Simulation summary

According to r²SCAN+rVV10, the francium neptunium oxide Fr<sub>4</sub>NpO<sub>5</sub> in No. 79 has an unsigned on-site spin magnetic moment (Np, w/ SOC) of 0.89 Bohr magnetons. At the r²SCAN+U level, the barium americium molybdenum oxide Ba<sub>2</sub>AmMoO<sub>6</sub> in No. 12 shows an unsigned on-site spin magnetic moment (Am, w/ SOC) of 4.86 Bohr magnetons and an unsigned on-site spin magnetic moment (Mo, w/ SOC) of 0.73 Bohr magnetons. According to r²SCAN+U+rVV10, the lithium thallium vanadium iodide LiTlVI<sub>6</sub> in No. 5 has an unsigned on-site spin magnetic moment (V, w/ SOC) of 2.04 Bohr magnetons. According to r²SCAN+U, the lithium iron tungsten oxide Li<sub>4</sub>FeW<sub>3</sub>O<sub>12</sub> in No. 3 has an unsigned on-site spin magnetic moment (Fe, w/ SOC) of 3.43 Bohr magnetons and a net spin moment μ<sub>S</sub> from a spin-orbit calculation of 4.00 μB per formula unit.